Simulation summary

amorphous Al2O3 film on amorphous InGaZnO4, C on O's site with added H (charge +7; 4.6 Å into the amorphous InGaZnO4 from the interface; nearest its centre are O at 1.4 Å, C at 1.6 Å and H at 1.6 Å) in a stack
functional: PBEsol on HSE06 geometries
remark: atoms' shifts narrowly missed their lab check; one small model of the interface; includes a wider rearrangement of the stack; an unsure alignment; atoms move off their sites
defect-induced initial-state O 1s core-level shift for one atom 1.4 Å from the defect center: 2.10 eV
change in O 1s binding energy on introducing the defect (initial-state model, single atom, lower in value of 2 kinds of site 1.9 Å from the defect centre): 1.59 eV
defect-induced O 1s BE shift without final-state effects (one atom 1.9 Å from the defect center, higher signed value of the 2 site types there): 1.78 eV
defect-induced initial-state Ga 2p core-level shift for one atom 2.1 Å from the defect center: 1.22 eV
defect-induced initial-state Zn 2p core-level shift for one atom 2.3 Å from the defect center: 0.67 eV
change in O 1s binding energy on introducing the defect (initial-state model, single atom, lower in value of 2 kinds of site 2.5 Å from the defect centre): 0.28 eV